Calculated properties

[HSE06 on r²SCAN geometries] amorphous In-Zn oxide (In:Zn = 5:1), In atom (bonded to 5 O; 3.88 Å from the defect) at an O vacancy (charge 0; the missing O was bonded to 3 In; nearest metals In at 1.5 Å, In at 1.9 Å, In at 2.7 Å, In at 2.8 Å and Zn at 2.9 Å) (remark: such values missed their lab check, which had only other elements; a learned potential made the glass): ¹¹⁵In NQCC (C_Q) = 211 MHz
[LAK on r²SCAN geometries] amorphous InGaO_x (In/Ga = 2/1), In atom (bonded to 5 O at 2.07 to 2.33 Å), quenched structure 8, no defects (remark: such values missed their lab check, which had only other elements; a learned potential made the glass): ¹¹⁵In NQCC (C_Q) = 375 MHz
[r2SCAN] amorphous InZnO_x (In/Zn = 2/1), In atom (bonded to 5 O; 3.74 Å from the defect) at an O vacancy holding one H (charge +1; as H on metal; the missing O was bonded to 4 In; nearest metals In at 1.9 Å, In at 2.4 Å, In at 2.4 Å, In at 2.8 Å and Zn at 3.5 Å) (remark: such values missed their lab check, which had only other elements; a learned potential made the glass): ¹¹⁵In NQCC (C_Q) = 307 MHz, asymmetry η_Q of the quadrupole coupling tensor = 0.39
[LAK on r²SCAN geometries] amorphous In-Ga oxide (In:Ga = 1:2), In atom (bonded to 6 O at 2.10 to 2.36 Å), defect-free, quenched sample 6 (remark: such values missed their lab check, which had only other elements; a learned potential made the glass): ¹¹⁵In NQCC (C_Q) = 269 MHz
[r2SCAN] amorphous 3:1:1 indium-gallium-zinc oxide, In atom (with a share of the trapped electrons; neighbours O at 2.08, 2.14, 2.23 and 2.28 Å; nearest metal In at 2.76 Å; 2.11 Å from the defect) at an O vacancy with one H 3.6 Å away (charge -1; as H on metal; the missing O was bonded to 2 In and 1 Zn; the metals nearest to the vacant site are In at 1.6 Å, In at 2.1 Å, In at 2.2 Å, Zn at 2.6 Å and Zn at 3.1 Å) (remark: such values missed their lab check, which had only other elements; a learned potential made the glass; it may ionize in a larger cell; metals trap two of the electrons, and in HSE06 such forms are almost never as stable as charge +1): ¹¹⁵In NQCC (C_Q) = -241 MHz, asymmetry η_Q of the quadrupole coupling tensor = 0.07
[LAK on r²SCAN geometries] amorphous 3:2:1 indium-gallium-zinc oxide, In atom (bonded to 5 O at 2.08 to 2.20 Å), quenched structure 3, no defects (remark: such values missed their lab check, which had only other elements; a learned potential made the glass): ¹¹⁵In NQCC (C_Q) = 220 MHz
[r²SCAN with semicore states] amorphous InGaO_x (In/Ga = 3/1), In atom (bonded to 6 O at 2.13 to 2.49 Å), quenched structure 6, no defects (remark: such values missed their lab check, which had only other elements; a learned potential made the glass): ¹¹⁵In NQCC (C_Q) = 272 MHz
[HSE06 on r²SCAN geometries] amorphous 4:1:1 indium-gallium-zinc oxide, In atom (bonded to 6 O; to 5 O without the defect; 2.56 Å from the defect) at interstitial H (charge +1; as a hydroxyl; nearest metals Zn at 2.4 Å, Zn at 2.5 Å, In at 2.6 Å, Ga at 2.6 Å and Ga at 2.8 Å) (remark: such values missed their lab check, which had only other elements; a learned potential made the glass): ¹¹⁵In NQCC (C_Q) = -315 MHz